| crystal | space group | system | method | remark | result |
|---|---|---|---|---|---|
| YCuS<sub>2</sub> | Pnma | - | DD-PBE0 | - | computed widest gap near the Fermi level 2.476 eV; computed gap between filled and empty levels 2.476 eV |
| Pd<sub>3</sub>Bi<sub>2</sub>S<sub>2</sub> | I2<sub>1</sub>3 | W substitutional on Bi (WBi), 1 in 8 | HSE06 | - | substitution energy 4.1 eV |
| CsSnGaF<sub>6</sub> | P1 | neutral H interstitial defect (H<sub>i</sub>), 27-atom cell | LDA | - | net spin moment of the cell 1 μB; largest spin moment on one atom 0.405 μB |
| kotulskite (PdTe) | P6<sub>3</sub>/mmc | Ir substitutional on Pd (IrPd), 1 in 16 | AM05 | doubtful: it includes the strain energy of another functional's geometry | substitution energy 0.8 eV |
| Ru<sub>2</sub>RhNi<sub>2</sub>Al<sub>5</sub> | P4mm | (110) facet, 8.4 Å film | PBEsol | - | work function 4.8 eV |
| CsCaMnCl<sub>6</sub> | C2 | (100) facet, 6.9 Å film | HSE12 | - | largest spin moment on one atom 3.820 μB |
| TaRu<sub>2</sub> | Fd-3m | - | OFR2 | - | density of states within about 0.4 eV of the Fermi level 1.146 states/eV per atom |
| NaAlP2S6 | Fdd2 | neutral Na interstitial, 40-atom cell | PBEsol | doubtful | net spin moment of the cell 0.473 μB; largest spin moment on one atom 0.027 μB |
| Pb5Se2Te3 | R-3m | (11-20) surface, 8.9 Å film | HSE06 | - | ionization potential 5.0 eV |
| Sc<sub>3</sub>Pt<sub>2</sub>Sn<sub>3</sub> | P-62m | (10-10) facet, 12.8 Å film | WC | - | work function 3.9 eV |
| RbC<sub>2</sub>N<sub>2</sub>I<sub>3</sub> | Pmmn | neutral vacant N site (VN), 32-atom cell | HSE06 | doubtful: differences from other cells or methods may come from unequal k-meshes, smearings or other settings | largest spin moment on one atom 0.463 μB |
| Ti<sub>4</sub>CoSn | P4/mcc | - | HSE06 | - | computed band gap 0.0 eV |
| IrRh<sub>5</sub>Pt<sub>4</sub> | P4/mmm | Ag substitutional on Rh (AgRh) (site 2 of 3), 20% Ag | SCAN | - | density of states within about 0.4 eV of the Fermi level 1.160 states/eV per atom |
| TiHfZrTaSe8 | P2/m | - | LDA | doubtful: it includes the strain energy of another functional's geometry | energy of mixing from TiHf2TaSe8 and TiZr2TaSe8 in the P2/m structure 0.209 meV/atom |
| Si6C5Ge | C222 | neutral C vacancy (site 2 of 3), 72-atom cell | B3LYP | - | computed widest gap near the Fermi level 1.381 eV; computed gap between filled and empty levels 1.381 eV |
| γ-TiAl | P4/mmm | Rh substitutional on Ti (RhTi), 25% Rh | HSE06 | - | density of states within about 0.4 eV of the Fermi level 0.507 states/eV per atom |
| Ga<sub>2</sub>B<sub>2</sub>P<sub>3</sub>Sb | P1 | - | r2SCAN | - | lattice constant a 3.639 Å; lattice constant b 8.296 Å; lattice constant c 9.598 Å |
| Ru<sub>4</sub>Ir | P-6m2 | Pd substitutional on Ru (PdRu) (site 1 of 5), 4.17% Pd | MS-PBEl | - | density of states within about 0.4 eV of the Fermi level 0.823 states/eV per atom |
| Pt<sub>10</sub>ZnHgAl<sub>4</sub> | Immm | - | PBEsol | - | density of states within about 0.4 eV of the Fermi level 0.212 states/eV per atom; energy of mixing from Pt5ZnAl2 and Pt5HgAl2 in the Cmmm structure 7.405 meV/atom |
| Zr<sub>3</sub>Fe<sub>2</sub>CoGa<sub>3</sub> | P-6 | - | MACE-MPA-0 (machine-learned potential) | - | transverse speed of sound in a polycrystal 2.614 km/s; elastic Debye temperature 348.6 K |
| CaAg<sub>2</sub>In | - | (10-10)-oriented slab, about 8 Å thick (on the ordered crystal's own axes) | r2SCAN | - | work function 3.4 eV |
| MgMnTeSe | Pmm2 | - | LDA | - | volume 27 Å³ per atom |
| PuCl<sub>3</sub> | - | Te substitutional on Cl (TeCl) (2-fold site) in a sheet, 1 in 24 | PBEsol | - | largest spin moment on one atom 4.640 μB |
| BaPt<sub>2</sub>Ga<sub>2</sub> | I4/mmm | Sr substitutional on Ba (SrBa), 1 in 5 | PBEsol | - | substitution energy -0.2 eV |
| Ti<sub>2</sub>WMoC<sub>4</sub> | R3m | (11-20) facet, 4.6 Å film | LDA | doubtful: it includes the strain energy of another functional's geometry | surface energy 3.6 J/m² |
| Ti<sub>2</sub>CoIr<sub>3</sub> | Pmn2<sub>1</sub> | - | HSE06 | doubtful: it relaxed to a cell whose proportions differ from the given one's by over 8% | energy of formation -0.7 eV per atom |
| InAlBP<sub>3</sub> | P3m1 | - | r²SCAN+D4 | doubtful: it includes the strain energy of another functional's geometry | energy of formation -0.2 eV per atom |
| Ti<sub>2</sub>Ni<sub>2</sub>GeSi | Pmc2<sub>1</sub> | (010) facet, 14.0 Å film | r2SCAN | - | surface energy 2.5 J/m² |
| La<sub>3</sub>Li<sub>3</sub>Bi<sub>3</sub>Sb | Cc | - | MACE-MPA-0 (machine-learned potential) | - | transverse speed of sound in a polycrystal 1.969 km/s; elastic Debye temperature 216.9 K |
| ThIr<sub>2</sub>Ge<sub>2</sub> | P4/nmm | neutral vacant Ir site (VIr) (5-fold site), 40-atom cell | r2SCAN | - | mean outward shift of the defect site's first shell of neighbours -0.077 Å; largest shift of a host atom 0.155 Å |
| ZrSnTe<sub>4</sub> | Imma | (110) facet, 14.0 Å film | r2SCAN | - | density of states within about 0.2 eV of the Fermi level 0.247 states/eV per atom |
| RbCaCO3F | P-6m2 | (11-20) surface, 5.1 Å film | PBEsol | - | ionization potential 5.6 eV |